DFT results

Within r2SCAN+rVV10, trigonal Bi2 S5 Sn2 (P$\bar{3}$m1) is found to have a mean Bader atomic volume of bismuth of 22.7 Å³, a mean Bader atomic volume of tin of 21.8 Å³ and a mean Bader atomic volume of sulfur of 27.8 Å³. tetragonal Ag2 Mg1 Se4 Si1 (I$\bar{4}$2m) was studied in r2SCAN+rVV10, where its mean Bader atomic volume of silver equals 23.4 Å³, its mean Bader atomic volume of magnesium equals 7.2 Å³, its mean Bader atomic volume of silicon equals 8.7 Å³ and its mean Bader atomic volume of selenium equals 33.9 Å³. Within r2SCAN, orthorhombic Fe1 Ti1 V2 (Immm) is found to have a mean Bader atomic volume of titanium of 10.0 Å³, a mean Bader atomic volume of vanadium of 12.6 Å³ and a mean Bader atomic volume of iron of 16.7 Å³. orthorhombic Al5 Sc2 Zn1 (Pbam) was studied in r2SCAN, where its mean Bader atomic volume of scandium equals 11.5 Å³, its mean Bader atomic volume of zinc equals 19.2 Å³ and its mean Bader atomic volume of aluminum equals 18.6 Å³. Within r2SCAN, Ga6Al5 (C2/m) is found to have a mean Bader atomic volume of gallium of 20.7 Å³ and a mean Bader atomic volume of aluminum of 13.7 Å³. cubic H6 Ir1 Rb3 (Fm$\bar{3}$m) was studied in r2SCAN, where its mean Bader atomic volume of rubidium equals 27.3 Å³, its mean Bader atomic volume of iridium equals 21.7 Å³ and its mean Bader atomic volume of hydrogen equals 10.0 Å³. Within r2SCAN+rVV10, BaPdBr5 (C2/c) is found to have a mean Bader atomic volume of barium of 28.1 Å³, a mean Bader atomic volume of palladium of 15.5 Å³ and a mean Bader atomic volume of bromine of 31.9 Å³. Within r2SCAN, orthorhombic Ag6 Ba1 Sn6 (Immm) is found to have a mean Bader atomic volume of barium of 26.1 Å³, a mean Bader atomic volume of silver of 20.2 Å³ and a mean Bader atomic volume of tin of 25.4 Å³.